Q: What does TM give for Mg2Cd3STe4 (R3m) (remark: doubtful: it includes the strain energy of another functional's geometry)?
A: The formation energy is -0.6 eV per atom.

Q: What does r2SCAN give for Bi_Sb in NbSiSb (P4/nmm) (substituted fraction x = 1/8)?
A: The density of states within about 0.4 eV of the Fermi level is 0.210 states/eV per atom.

Task: estimate the r2SCAN result for Pt7ZnSi2 (I4/mmm).
Answer: calculated band gap 0.0 eV

Task: estimate the r²SCAN+D3(BJ) result for Re_W in α-tungsten monocarbide (substituted fraction x = 1/18).
Answer: density of states within about 0.4 eV of the Fermi level 0.116 states/eV per atom

Task: estimate the BLYP result for Ni_Cu (q = 0) (next to 4 Ag, 4 Cu and 4 Sn) in Ag2Cu3NiSn2 (Pmm2) (supercell size: 32 atoms, reference: pure elements) (remark: doubtful: it includes the strain energy of another functional's geometry).
Answer: formation energy -0.1 eV

Task: estimate the r2SCAN result for Pt_i (q = 0) in MgPt2Ga (P63/mmc) (32 atoms per supercell).
Answer: largest shift of a host atom 0.410 Å

Task: estimate the vdW-DF-C09 result for the MgLa2Cu2 (101) surface (P4/mbm) (d_slab = 7.0 Å) (remark: doubtful: it includes the strain energy of another functional's geometry).
Answer: surface energy 1.4 J/m²

Task: estimate the HISS result for a (10-10) thin film of Ti3Ni3GeSi2 (~10 Å thick, indexed on the ordered crystal's axes).
Answer: work function 3.6 eV

Task: estimate the SCAN+rVV10 result for WGe2 (I4/mmm).
Answer: density of states within about 0.4 eV of the Fermi level 0.230 states/eV per atom

Task: estimate the LDA result for the Ti2NiAl3 (10-10) surface (P63/mmc) (d_slab = 4.4 Å).
Answer: net magnetic moment 0.2 μB per atom

Task: estimate the HSE12 result for Mn3Fe2Co2 (R3m).
Answer: density of states within about 0.2 eV of the Fermi level 0.661 states/eV per atom

Task: estimate the r2SCAN result for Mo_Zr in ZrPdAg (P4/nmm) (substituted fraction x = 1/8).
Answer: density of states within about 0.4 eV of the Fermi level 0.465 states/eV per atom

Q: What does r2SCAN give for Fe substituting for Ni (site 1 of 2) in Ti6Ni7Al16 (Fm-3m) (1 in 7)?
A: The substitution energy is 1.1 eV.

Task: estimate the r2SCAN result for Mg_Sn (next to 4 Sn) in SiSn (I-4m2) (substituted fraction x = 1/25).
Answer: density of states within about 0.4 eV of the Fermi level 0.128 states/eV per atom

Task: estimate the PET-OMAD-S (machine-learned potential) result for Ta2V3Cu (R-3m).
Answer: volume 14 Å³ per atom

Q: What does r²SCAN+D3(BJ)-ATM give for an isolated sheet of In2Ga2Se3Te (Pm) (2 ML) (remark: doubtful)?
A: The ionization potential is 5.6 eV.

Q: What does PET-MAD-S 1.6 (machine-learned potential) give for the AgInSn (110) surface (F-43m) (d_slab = 11.7 Å)?
A: The surface energy is 0.6 J/m².

Q: What does PBEsol give for a neutral N-on-Ga antisite in Sr2RuGaN (P4/mmm) (30-atom cell, from the pure elements) (remark: doubtful)?
A: The formation energy is 1.8 eV.

Q: What does optB88-vdW give for a neutral In interstitial in Hf4InTe8 (R-3m) (26-atom cell, from the pure elements)?
A: The formation energy is 0.3 eV.

Q: What does HISS give for S_O in a sheet of germanous oxide (substituted fraction x = 1/16) (remark: doubtful)?
A: The ionization potential is 6.4 eV.

Q: What does r2SCAN give for Ge_In (5-fold site) in CsIn3 (I-4m2) (5.56% Ge substitution)?
A: The lattice constant a is 7.109 Å, the lattice constant c is 16.85 Å, the mean distance from the doped site to its 5 nearest neighbours is 2.868 Å and the change in volume per atom is -0.896 %.

Task: estimate the SevenNet-0+D3(BJ) (machine-learned potential) result for K2SrZn2Se3S (Cm).
Answer: bulk modulus 25 GPa

Task: estimate the r2SCAN result for the Zr2CoGa3 (10-10) surface (P63/mmc) (d_slab = 4.5 Å).
Answer: density of states within about 0.2 eV of the Fermi level 0.706 states/eV per atom and largest spin moment on one atom 1.505 μB

Task: estimate the HSE06 result for Ba2UCoO6 (Fm-3m) (remark: doubtful: it includes the strain energy of another functional's geometry).
Answer: formation energy -2.8 eV per atom